Relaxed structures from a DFT study of Si on Hf's site near the interface of amorphous HfO2 on amorphous InGaZn4O7

They can include metastable forms and reference structures, such as a clean host or a free molecule. Learned potentials proposed many of the starting structures, and made any amorphous part.

A periodic cell (Ga11Hf39In11O157SiZn44), relaxed in HSE06:
263
Lattice="11 0 0 0 11 0 0 0 26.5684" pbc="T T T"
O 4.391 8.553 0.122
O 2.898 6.465 0.633
O 10.916 7.117 0.567
In 1.486 2.56 0.726
O 6.741 8.947 0.947
O 9.697 9.51 0.9
Zn 0.128 10.821 1.028
Zn 7.327 7.085 1.126
O 6.134 5.537 1.3
Zn 5.875 1.76 1.416
O 1.281 4.478 1.39
Zn 2.835 8.353 1.429
O 1.845 9.962 1.363
O 5.146 10.948 1.505
In 7.958 10.488 1.593
O 10.859 1.616 1.947
Zn 4.4 6.046 1.968
Zn 3.287 0.064 2.104
O 7.811 1.432 2.235
Zn 10.139 7.938 2.199
O 2.615 1.886 2.357
Zn 5.502 9.137 2.543
O 5.398 3.212 2.557
Ga 9.291 2.37 2.714
O 8.87 4.13 2.665
Zn 6.894 4.368 2.7
O 8.405 7.248 2.787
O 4.178 7.81 2.882
Zn 1.471 5.179 3.143
Zn 0.972 1.849 3.641
O 3.45 5.404 3.572
O 0.109 6.498 3.65
O 7.01 9.965 3.587
In 3.722 3.203 3.682
O 10.245 9.164 3.919
O 3.925 10.617 3.983
In 9.01 5.716 4.116
Zn 5.728 0.209 4.425
O 9.947 1.883 4.444
O 1.708 3.521 4.35
Zn 8.198 8.726 4.487
O 7.062 4.895 4.611
Ga 3.558 7.016 4.639
O 2.161 8.382 4.584
Zn 10.134 10.954 4.692
Ga 0.389 7.941 4.772
O 4.997 2.079 5.005
O 1.232 0.319 5.071
Ga 2.708 10.055 5.172
Zn 6.354 3.366 5.487
O 8.25 7.212 5.677
O 5.016 7.409 5.721
Zn 1.008 4.686 5.814
O 10.004 4.975 5.84
O 8.853 10.408 6.046
Zn 9.537 3.065 6.054
O 2.358 6.09 6.103
Zn 6.489 6.156 6.085
O 5.964 10.837 6.424
Ga 1.131 1.358 6.633
O 0.066 7.952 6.581
Zn 4.63 1.351 6.744
O 7.752 2.414 6.671
Ga 7.664 0.52 6.911
O 0.441 3.022 6.857
O 5.322 4.515 6.851
Zn 5.278 8.955 6.88
O 3.26 9.53 6.892
O 2.808 1.138 7.342
In 9.412 6.579 7.329
Zn 10.139 9.607 7.331
Zn 3.663 5.34 7.394
Zn 1.937 7.74 7.508
O 0.016 0.358 7.716
O 7.545 5.628 7.998
In 6.494 3.752 8.449
O 5.179 2.077 8.469
Ga 2.657 10.541 8.484
Zn 0.619 3.949 8.641
O 3.379 6.917 8.627
O 6.161 8.378 8.629
O 7.733 0.277 8.716
O 10.614 5.602 8.728
O 9.311 8.458 8.71
O 1.42 9.203 8.826
O 2.575 4.209 8.853
Zn 3.299 2.44 9.226
Zn 5.784 0.561 9.465
Ga 0.237 0.976 9.456
Zn 4.401 8.351 9.596
O 4.189 10.328 9.622
In 6.748 6.49 9.728
O 2.052 0.878 9.794
O 10.731 2.669 9.776
In 7.685 9.383 9.881
O 5.282 5.004 10.006
In 10.862 8.992 10.206
In 3.244 5.656 10.34
Zn 8.244 1.426 10.446
O 7.288 3.19 10.355
Ga 10.29 5.947 10.489
O 10.147 10.987 10.519
O 8.458 6.013 10.944
O 0.57 7.2 10.919
O 6.859 0.039 11.004
O 4.044 2.236 11.07
O 3.796 7.562 11.297
O 6.483 7.877 11.256
Zn 5.578 3.478 11.39
In 3.442 0.125 11.533
O 9.075 8.878 11.461
Zn 10.879 2.71 11.719
Zn 8.514 4.166 11.796
O 10.548 4.638 11.756
Zn 2.064 8.088 12.02
O 1.762 9.989 11.98
O 9.06 2.106 12.143
O 2.479 4.863 12.116
Zn 2.742 2.887 12.407
Zn 9.515 10.562 12.373
Zn 8.23 7.445 12.475
Ga 5.192 8.051 12.649
Zn 6.455 0 12.884
O 4.864 9.884 12.864
O 1.057 2.007 13.026
Zn 0.707 5.465 13.059
O 5.184 4.229 13.162
O 3.64 1.088 13.449
O 6.45 1.9 13.581
O 1.381 7.211 13.608
O 8.184 0.035 13.732
Zn 1.298 10.942 13.692
Ga 8.299 2.126 13.839
O 8.22 4.112 13.81
Zn 3.609 5.295 13.774
O 6.8 8.042 13.816
O 9.475 6.707 13.872
O 4.173 7.208 13.972
O 10.552 10.005 13.978
Zn 10.725 8.108 14.275
O 2.971 3.376 14.427
Zn 6.491 4.844 14.422
Hf 4.807 2.409 14.587
Zn 4.15 10.554 14.628
O 0.046 4.411 14.704
O 2.466 9.739 14.936
Hf 1.168 2.757 15.048
Hf 2.597 7.622 15.242
O 9.51 1.86 15.308
Hf 9.33 5.293 15.291
Si 7.12 7.863 15.398
Hf 9.164 10.568 15.477
O 1.087 0.846 15.609
O 7.265 6.235 15.637
O 2.784 5.719 15.739
O 8.519 8.643 15.741
O 5.514 3.799 15.88
O 4.926 0.848 15.956
O 0.707 7.958 16.048
O 6.027 8.533 16.398
O 8.202 4.055 16.516
O 7.752 0.537 16.605
Hf 1.528 10.2 16.84
O 1.863 3.262 16.902
O 10.457 9.977 16.898
O 3.146 8.59 17.034
O 9.818 6.101 17.122
Hf 8.849 2.285 17.246
O 5.014 6.12 17.281
Hf 6.463 4.684 17.528
Hf 3.201 4.833 17.477
Hf 10.465 7.922 17.649
Hf 6.01 0.643 17.704
Hf 4.812 8.012 17.883
O 2.024 0.621 18.115
O 10.342 3.563 18.073
O 7.058 2.588 18.215
O 10.116 1.079 18.349
Hf 0.941 2.222 18.512
O 4.762 3.986 18.515
O 0.954 9.028 18.564
O 5.008 10.048 18.599
O 2.722 6.223 18.736
O 7.634 5.837 18.814
O 8.924 8.609 18.908
O 7.437 0.217 19.143
Hf 9.546 5.136 19.177
O 5.091 1.528 19.323
O 0.112 6.699 19.346
O 2.235 3.734 19.359
Hf 9.274 10.617 19.571
O 5.622 7.536 19.777
Hf 4.112 3.178 20.241
O 8.652 3.498 20.236
Hf 7.68 7.658 20.276
Hf 7.181 1.945 20.441
Hf 1.704 5.523 20.35
Hf 4.4 10.858 20.41
O 0.608 1.888 20.501
Hf 1.133 8.742 20.473
O 2.465 10.235 20.601
O 10.837 4.61 20.794
O 8.965 1.059 20.927
O 8.892 6.317 21.011
O 10.847 10.241 20.957
O 5.894 3.438 21.117
O 2.551 7.426 21.122
O 3.374 1.525 21.182
O 8.323 9.467 21.262
O 3.447 4.825 21.404
O 6.093 0.475 21.465
Hf 10.028 2.699 21.533
Hf 4.685 7.289 21.662
O 4.76 9.358 21.746
Hf 1.601 0.68 21.862
O 10.947 7.833 22.07
O 6.716 7.912 22.156
O 1.285 5.676 22.506
O 7.764 2.488 22.636
O 5.76 5.831 22.603
Hf 10.104 5.876 22.594
Hf 6.601 9.953 22.674
O 1.532 2.936 22.763
Hf 9.941 9.793 22.844
O 10.803 0.997 22.953
Hf 6.47 4.023 23.025
O 1.444 9.636 22.973
O 10.196 3.843 23.219
Hf 2.744 4.33 23.317
O 3.709 7.403 23.431
Hf 1.639 7.561 23.373
O 8.279 10.794 23.536
O 4.565 3.36 23.59
O 8.234 5.412 23.551
O 2.456 0.806 23.749
O 8.89 8.16 23.742
Hf 7.093 7.052 24.107
O 5.714 0.553 24.235
Hf 0.397 2.37 24.462
O 10.967 6.699 24.528
O 6.101 8.877 24.492
Hf 7.716 1.401 24.625
Hf 4.076 1.736 24.832
O 2.449 5.692 24.814
O 10.713 9.72 24.81
O 7.116 3.458 24.996
Zn 9.073 4.056 24.956
Hf 1.8 10.339 24.995
O 9.483 2.025 25.147
O 5.596 6.034 25.223
O 2.118 8.347 25.224
O 2.356 2.986 25.275
Hf 3.919 7.107 25.469
O 10.967 4.07 25.712
Hf 9.844 8.094 25.655
O 3.645 10.946 25.782
O 8.157 7.045 25.92
O 0.867 0.92 26.015
Hf 5.552 10.116 26.09
O 7.266 0.328 26.297
Zn 5.852 4.333 26.295
Hf 1.045 5.679 26.348
O 4.976 2.566 26.391

A periodic cell (Ga11Hf39In11O157SiZn44, charge -1, net moment 1 μB), relaxed in HSE06:
263
Lattice="11 0 0 0 11 0 0 0 26.5684" pbc="T T T"
O 4.4 8.55 0.098
O 2.903 6.457 0.619
O 10.914 7.115 0.562
In 1.462 2.576 0.731
O 6.735 8.95 0.948
O 9.693 9.504 0.897
Zn 0.106 10.833 1.032
Zn 7.319 7.088 1.13
O 1.861 9.974 1.212
O 6.126 5.54 1.286
Zn 5.863 1.764 1.43
O 1.273 4.494 1.387
Zn 2.844 8.357 1.413
O 5.141 10.952 1.485
In 7.957 10.484 1.608
O 10.839 1.62 1.942
Zn 4.394 6.036 1.972
Zn 3.276 0.07 2.073
O 7.793 1.44 2.217
Zn 10.131 7.928 2.207
O 2.597 1.883 2.347
O 5.366 3.232 2.534
O 8.854 4.139 2.648
Zn 5.493 9.144 2.555
Ga 9.269 2.378 2.716
Zn 6.876 4.37 2.698
O 8.391 7.249 2.779
O 4.164 7.814 2.858
Zn 1.453 5.188 3.148
Zn 0.954 1.854 3.645
O 3.436 5.409 3.568
O 0.091 6.513 3.636
O 7 9.973 3.586
In 3.706 3.205 3.691
O 10.238 9.173 3.907
O 3.914 10.607 3.951
In 8.993 5.721 4.115
O 1.685 3.531 4.339
Zn 5.713 0.216 4.43
O 9.927 1.891 4.439
Zn 8.19 8.749 4.514
O 7.045 4.899 4.602
Ga 3.542 7.017 4.64
O 2.15 8.387 4.556
Zn 10.126 10.962 4.689
Ga 0.379 7.949 4.77
O 4.991 2.079 4.998
O 1.226 0.325 5.061
Ga 2.702 10.057 5.16
Zn 6.348 3.371 5.493
O 8.239 7.215 5.674
O 5.012 7.421 5.699
Zn 1 4.69 5.817
O 9.998 4.982 5.837
O 8.839 10.402 6.036
Zn 9.53 3.071 6.059
O 2.353 6.098 6.099
Zn 6.476 6.16 6.085
O 5.952 10.837 6.425
Ga 1.129 1.359 6.63
O 0.063 7.958 6.579
Zn 4.627 1.363 6.749
O 7.744 2.42 6.682
Ga 7.654 0.521 6.906
O 0.435 3.022 6.858
O 5.319 4.52 6.852
Zn 5.269 8.953 6.88
O 3.246 9.526 6.882
O 2.805 1.137 7.344
In 9.407 6.578 7.329
Zn 10.129 9.608 7.323
Zn 3.653 5.331 7.393
Zn 1.935 7.743 7.506
O 0.018 0.352 7.715
O 7.549 5.626 7.998
In 6.517 3.74 8.44
O 5.177 2.08 8.479
Ga 2.655 10.54 8.482
Zn 0.615 3.947 8.641
O 3.374 6.913 8.627
O 6.154 8.373 8.634
O 7.733 0.274 8.713
O 10.617 5.605 8.734
O 9.307 8.46 8.709
O 1.431 9.194 8.845
O 2.571 4.206 8.859
Zn 3.3 2.439 9.228
Zn 5.786 0.549 9.453
Ga 0.239 0.974 9.454
Zn 4.389 8.347 9.591
O 4.188 10.326 9.624
In 6.742 6.485 9.728
O 2.054 0.878 9.8
O 10.726 2.667 9.78
In 7.678 9.378 9.882
O 5.28 4.998 10.019
In 10.848 8.984 10.195
In 3.245 5.652 10.339
Zn 8.248 1.424 10.44
O 7.298 3.191 10.373
Ga 10.286 5.942 10.494
O 10.152 10.986 10.523
O 0.557 7.201 10.941
O 6.859 0.042 11.006
O 8.457 6.013 10.954
O 4.038 2.24 11.084
O 3.794 7.564 11.304
O 6.483 7.869 11.271
Zn 5.576 3.48 11.384
In 3.45 0.129 11.532
O 9.073 8.883 11.47
Zn 10.879 2.704 11.72
Zn 8.508 4.16 11.794
O 10.543 4.633 11.767
Zn 2.058 8.095 12.011
O 1.777 9.998 12.003
O 2.478 4.867 12.128
O 9.07 2.083 12.159
Zn 2.738 2.891 12.409
Zn 9.518 10.571 12.373
Zn 8.227 7.445 12.473
Ga 5.192 8.05 12.651
O 4.87 9.883 12.878
Zn 6.461 10.998 12.882
O 1.056 2.012 13.04
Zn 0.713 5.469 13.053
O 5.188 4.219 13.175
O 3.641 1.09 13.465
O 6.457 1.893 13.603
O 1.388 7.215 13.612
O 8.182 0.022 13.745
Zn 1.306 10.948 13.699
Ga 8.304 2.122 13.847
O 8.227 4.108 13.821
Zn 3.615 5.296 13.771
O 6.807 8.042 13.83
O 9.475 6.71 13.885
O 4.183 7.206 13.983
O 10.557 10.01 13.987
Zn 10.731 8.111 14.266
O 2.974 3.381 14.435
Zn 6.495 4.842 14.428
Hf 4.808 2.41 14.59
Zn 4.158 10.553 14.632
O 0.054 4.415 14.714
O 2.473 9.741 14.951
Hf 1.173 2.759 15.052
Hf 2.602 7.622 15.242
O 9.514 1.856 15.317
Hf 9.335 5.29 15.291
Si 7.129 7.859 15.408
Hf 9.166 10.563 15.481
O 1.091 0.85 15.624
O 7.268 6.23 15.649
O 2.787 5.723 15.751
O 8.529 8.634 15.763
O 5.513 3.799 15.894
O 4.929 0.849 15.967
O 0.71 7.962 16.05
O 6.037 8.533 16.409
O 8.211 4.054 16.53
O 7.756 0.534 16.612
Hf 1.532 10.198 16.842
O 1.877 3.259 16.91
O 10.46 9.979 16.906
O 3.15 8.585 17.041
O 9.825 6.097 17.127
Hf 8.856 2.281 17.253
O 5.022 6.118 17.288
Hf 6.47 4.682 17.534
Hf 3.213 4.827 17.479
Hf 10.467 7.922 17.645
Hf 6.014 0.642 17.707
Hf 4.818 8.011 17.886
O 2.037 0.613 18.123
O 10.356 3.559 18.072
O 7.06 2.583 18.22
O 10.123 1.077 18.355
Hf 0.952 2.214 18.514
O 4.772 3.989 18.53
O 0.956 9.026 18.565
O 5.015 10.045 18.604
O 2.728 6.214 18.739
O 7.643 5.838 18.82
O 8.929 8.606 18.91
O 7.444 0.214 19.147
Hf 9.558 5.133 19.173
O 5.089 1.525 19.325
O 0.12 6.7 19.348
O 2.245 3.724 19.366
Hf 9.281 10.612 19.575
O 5.629 7.534 19.778
O 8.665 3.492 20.228
Hf 4.118 3.171 20.25
Hf 7.688 7.65 20.276
Hf 7.191 1.944 20.443
Hf 1.712 5.515 20.353
Hf 4.405 10.854 20.414
O 0.621 1.874 20.5
Hf 1.137 8.732 20.472
O 2.471 10.225 20.609
O 10.85 4.602 20.785
O 8.974 1.058 20.926
O 8.904 6.312 21.013
O 10.857 10.235 20.96
O 5.902 3.434 21.118
O 2.56 7.422 21.12
O 3.386 1.514 21.203
O 8.332 9.464 21.261
O 3.453 4.821 21.407
O 6.102 0.472 21.461
Hf 10.044 2.695 21.531
Hf 4.692 7.286 21.661
O 4.772 9.355 21.746
Hf 1.607 0.668 21.874
O 10.956 7.831 22.069
O 6.726 7.908 22.153
O 1.29 5.674 22.503
O 7.772 2.49 22.629
O 5.771 5.826 22.588
Hf 10.112 5.874 22.599
O 1.532 2.932 22.747
Hf 6.617 9.951 22.669
O 10.8 0.997 22.942
Hf 9.957 9.789 22.852
Hf 6.479 4.022 23.027
O 1.447 9.636 22.993
O 10.203 3.845 23.212
Hf 2.744 4.321 23.321
O 3.72 7.41 23.43
Hf 1.648 7.561 23.375
O 8.293 10.795 23.53
O 4.572 3.357 23.579
O 8.242 5.41 23.553
O 8.9 8.159 23.74
O 2.415 0.813 23.782
Hf 7.102 7.051 24.105
O 5.727 0.557 24.223
Hf 0.417 2.355 24.455
O 10.967 6.697 24.524
O 6.122 8.88 24.483
Hf 7.724 1.395 24.627
Hf 4.081 1.735 24.825
O 2.451 5.695 24.799
O 10.714 9.724 24.823
O 7.128 3.454 24.994
Zn 9.088 4.046 24.953
O 9.496 2.022 25.135
Hf 1.808 10.329 25.052
O 5.604 6.022 25.204
O 2.116 8.326 25.229
O 2.372 3.001 25.256
Hf 3.928 7.095 25.465
O 10.985 4.063 25.704
Hf 9.843 8.097 25.663
O 3.669 10.942 25.761
O 8.153 7.052 25.919
O 0.864 0.937 26.02
Hf 5.569 10.114 26.087
O 7.292 0.308 26.285
Zn 5.862 4.325 26.298
Hf 1.051 5.687 26.342
O 4.988 2.556 26.376

A periodic cell (Ga11Hf40In11O157Zn44), relaxed in r2SCAN:
263
Lattice="11 0 0 0 11 0 0 0 26.5684" pbc="T T T"
O 4.393 8.565 0.204
O 10.96 7.088 0.541
O 2.969 6.434 0.665
O 9.727 9.465 0.822
In 1.444 2.474 0.863
O 6.768 8.932 0.953
Zn 7.354 7.072 1.111
Zn 0.177 10.741 1.051
O 6.183 5.52 1.296
Zn 5.897 1.766 1.466
O 1.274 4.444 1.483
Zn 2.86 8.317 1.503
O 1.868 9.92 1.502
O 5.161 10.953 1.533
In 8.005 10.472 1.582
O 10.845 1.531 2.014
Zn 4.446 5.988 1.991
Zn 3.315 0.022 2.194
O 7.811 1.424 2.243
Zn 10.172 7.9 2.174
O 2.614 1.825 2.482
O 5.376 3.239 2.557
Zn 5.547 9.095 2.562
O 8.886 4.113 2.674
Zn 6.911 4.351 2.706
Ga 9.291 2.35 2.76
O 8.428 7.246 2.763
O 4.235 7.768 2.906
Zn 1.469 5.172 3.219
O 3.451 5.391 3.599
O 0.113 6.513 3.639
O 7.039 9.965 3.584
Zn 0.973 1.824 3.729
In 3.723 3.199 3.738
O 10.252 9.174 3.883
O 3.97 10.579 4.042
In 9.026 5.718 4.119
Zn 5.768 0.212 4.427
O 1.701 3.515 4.416
O 9.944 1.88 4.495
Zn 8.213 8.739 4.504
O 7.071 4.897 4.616
Ga 3.582 7.007 4.646
O 2.183 8.37 4.565
Zn 10.141 10.943 4.691
Ga 0.401 7.963 4.759
O 5.027 2.066 5.021
O 1.228 0.283 5.11
Ga 2.719 10.034 5.209
Zn 6.367 3.371 5.487
O 8.277 7.211 5.657
O 5.035 7.387 5.717
Zn 1.034 4.689 5.88
O 10.034 4.973 5.856
O 8.851 10.391 6.039
Zn 9.544 3.074 6.101
Zn 6.514 6.163 6.104
O 2.371 6.099 6.165
O 5.97 10.855 6.421
O 0.091 7.973 6.571
Ga 1.133 1.337 6.672
O 7.753 2.425 6.696
Zn 4.624 1.341 6.757
Zn 5.29 8.964 6.827
Ga 7.674 0.517 6.912
O 0.448 3.01 6.892
O 5.32 4.506 6.854
O 3.258 9.48 6.922
In 9.449 6.592 7.322
Zn 10.156 9.606 7.324
O 2.814 1.094 7.367
Zn 3.695 5.352 7.44
Zn 1.985 7.736 7.529
O 10.995 0.35 7.742
O 7.588 5.583 7.946
In 6.5 3.72 8.442
O 6.243 8.365 8.419
O 5.135 2.071 8.498
Ga 2.676 10.498 8.536
O 7.741 0.303 8.722
Zn 0.645 3.951 8.66
O 10.686 5.637 8.736
O 3.436 6.928 8.695
O 9.316 8.445 8.687
O 2.595 4.19 8.886
O 1.418 9.166 8.855
Zn 3.279 2.409 9.284
Zn 5.76 0.575 9.488
Ga 0.246 0.965 9.483
In 6.769 6.501 9.638
Zn 4.544 8.324 9.64
O 4.206 10.284 9.664
O 2.061 0.853 9.83
O 10.729 2.67 9.768
In 7.636 9.402 9.827
O 5.295 5.009 10.031
In 10.819 8.959 10.198
O 7.25 3.191 10.362
In 3.245 5.633 10.387
Zn 8.227 1.435 10.467
Ga 10.302 5.95 10.492
O 10.14 10.958 10.519
O 8.448 6.042 10.906
O 6.239 8.062 10.927
O 6.829 0.104 11.015
O 0.522 7.222 11.047
O 4.023 2.215 11.167
Zn 5.553 3.496 11.42
O 3.731 7.465 11.447
O 8.966 8.84 11.444
In 3.509 0.094 11.634
Zn 10.873 2.731 11.701
Zn 8.501 4.174 11.734
O 10.55 4.656 11.764
O 9.042 2.192 12.109
O 2.41 4.841 12.149
Zn 2.026 8.106 12.102
O 1.801 9.997 12.058
Zn 9.501 10.529 12.32
Zn 2.673 2.864 12.43
Zn 8.33 7.365 12.515
Ga 5.171 7.998 12.54
O 4.968 9.836 12.827
Zn 6.403 0.146 12.9
O 1.01 1.933 12.994
Zn 0.629 5.521 13.126
O 5.076 4.252 13.197
O 6.601 7.137 13.431
O 8.207 0.148 13.599
O 3.748 0.949 13.641
O 6.447 1.982 13.721
O 8.213 4.197 13.718
O 1.518 7.191 13.72
Zn 3.442 5.172 13.839
Zn 1.253 10.836 13.762
Ga 8.324 2.2 13.851
O 9.521 6.696 13.924
O 10.484 9.888 13.904
Zn 6.534 5.165 13.999
Zn 10.793 8.06 14.339
O 2.817 3.266 14.436
O 4.351 7.677 14.387
Hf 4.74 2.451 14.679
O 10.976 4.447 14.723
Zn 4.194 10.334 14.72
Hf 0.9 2.659 14.978
O 2.356 9.708 15.099
O 9.627 1.938 15.241
Hf 9.233 5.278 15.346
Hf 8.945 10.36 15.334
O 7.952 8.725 15.413
Hf 2.548 7.665 15.483
Hf 6.17 7.796 15.478
O 0.995 0.779 15.591
O 2.905 5.696 15.632
O 7.169 5.982 15.75
O 5.035 4.056 16.022
O 0.605 7.573 16.114
O 5.477 9.669 16.079
O 4.813 1.306 16.291
O 8.139 3.83 16.339
O 7.65 0.573 16.372
O 10.324 9.684 16.629
O 1.685 3.215 16.826
Hf 1.334 10.321 16.945
O 5.225 6.946 17.121
Hf 8.784 2.11 17.225
Hf 3.267 4.47 17.155
O 9.697 5.984 17.289
Hf 6.552 4.698 17.402
O 2.699 8.682 17.38
Hf 5.9 0.165 17.459
Hf 10.442 7.817 17.712
O 2.061 0.696 18.128
O 10.272 0.92 18.14
O 10.202 3.432 18.192
O 7.278 2.897 18.382
O 2.87 6.067 18.364
Hf 0.908 2.241 18.533
O 4.847 4.225 18.515
Hf 4.115 7.788 18.503
O 8.729 8.546 18.693
O 7.537 5.795 18.848
O 0.333 9.451 18.78
O 4.901 9.796 18.756
O 7.598 0.288 18.851
O 5.17 1.458 19.195
O 2.319 3.701 19.248
Hf 9.368 4.966 19.255
O 0.448 6.967 19.367
Hf 9.417 10.498 19.473
O 5.637 7.409 19.882
Hf 4.22 3.159 20.107
Hf 1.851 5.555 20.14
Hf 7.678 7.663 20.204
Hf 7.221 1.891 20.281
Hf 4.417 10.89 20.39
O 0.667 1.955 20.549
O 8.579 3.586 20.514
O 2.926 7.539 20.471
Hf 1.148 8.743 20.461
O 2.475 10.259 20.475
O 9.037 1.053 20.749
O 10.929 4.674 20.69
O 9.01 6.389 20.904
O 5.917 3.315 21.138
O 8.569 9.367 21.094
O 10.973 10.336 21.098
O 3.397 1.557 21.157
O 3.6 4.94 21.184
O 6.204 0.397 21.346
Hf 10.033 2.635 21.593
Hf 4.77 7.368 21.715
Hf 1.643 0.632 21.824
O 4.661 9.431 21.864
O 10.987 7.945 22.091
O 6.747 8.049 22.174
O 1.444 5.936 22.281
Hf 10.229 5.859 22.463
O 5.836 5.849 22.625
O 7.882 2.413 22.696
Hf 9.839 9.78 22.772
Hf 6.398 10.075 22.838
O 10.885 1.14 22.936
O 1.826 3.286 23.012
Hf 6.613 4.001 22.965
O 1.803 9.635 22.956
O 10.346 3.893 23.179
Hf 3.054 4.705 23.167
O 3.571 7.181 23.348
O 8.313 5.428 23.434
Hf 1.541 7.662 23.518
O 8.234 10.789 23.487
O 4.685 3.463 23.655
O 2.362 0.974 23.777
O 8.86 8.184 23.757
Hf 7.129 7.038 24.067
O 5.705 0.525 24.204
Hf 0.604 2.433 24.474
O 10.962 6.647 24.487
O 5.94 8.789 24.547
O 10.848 9.568 24.635
Hf 7.816 1.439 24.653
Hf 4.066 1.873 24.874
Zn 9.19 4.082 24.897
O 2.468 5.66 24.879
O 7.241 3.512 24.97
Hf 1.87 10.391 24.981
O 9.592 2.019 25.088
O 5.609 6.044 25.23
O 2.199 8.383 25.301
Hf 3.951 7.134 25.497
O 2.434 2.861 25.633
Hf 9.86 8.062 25.634
O 0.018 4.045 25.74
O 3.674 10.992 25.759
O 8.182 6.995 25.898
O 0.838 0.823 26.033
Hf 5.542 10.125 26.137
O 7.311 0.277 26.269
Zn 5.95 4.353 26.26
O 5.178 2.535 26.361
Hf 1.107 5.608 26.423
